DFT results

- a single Pt adatom at a close-packed step of Pt(100): RPBE total-energy difference, adatom at the base of the step minus adatom on the terrace -0.058 eV
- V on Ti's site in amorphous Ti47N33O20, mean over sites: r2SCAN meta-GGA (remark: a learned potential made the glass) QTAIM charge of V 1.42 e, V_Bader(V) 9.3 Å³, μ(V) 0.9 Bohr magnetons, distance between V and the closest atom 1.99 Å
- monoclinic hafnia [P21/c], Ta-for-Hf substitution paired with a La-for-Hf substitution, charge -1, spin 1/2, about C1 symmetry, nucleus: Hf with 7 O at 2.06 to 2.26 Å, 3.41 Å from the atom with the most spin: r²SCAN on HSE06 geometries (remark: hardly checked against measurements for such a metal; the isotropic part lacks core polarization) ¹⁷⁷Hf Fermi contact hyperfine interaction 7.42 MHz, axial part (A∥ − A_iso)/2 of the ¹⁷⁷Hf hyperfine tensor 0.39 MHz
- diffusion of the pair of substitutional Cl and a vacancy on Si sites along the (114)[1-10] symmetric tilt grain boundary in C11b MoSi2: DFT (PBEsol) (remark: not checked against measurements) [1-10] migration barrier 2.42 eV, [22-1] migration barrier 3.91 eV, minimum migration barrier over directions, relative to the bulk value 1.01 eV, migration barrier in the easiest direction minus the bulk's, plus the segregation energy -2.18 eV